First-principles data

Q: What does GFN1-xTB (tight binding) give for ZrMoS4 in P-6m2 (remark: doubtful: it relaxed to a cell whose proportions differ from the given one's by over 8%)?
A: The C$_{13}$ is 15.78 GPa, the C$_{33}$ is 74.45 GPa, the C$_{44}$ is 7.53 GPa and the Poisson's ratio (Voigt–Reuss–Hill average) is 0.327.

Task: estimate the DFT-PBE result for MgCdZn$_{2}$S$_{4}$ in No. 156.
Answer: C$_{13}$ 39.62 GPa, C$_{33}$ 112.7 GPa, C$_{44}$ 19.02 GPa, Poisson's ratio (Voigt–Reuss–Hill average) 0.331, polycrystalline longitudinal sound velocity 4.979 km/s and aggregate shear-wave velocity V$_{S}$ 2.503 km/s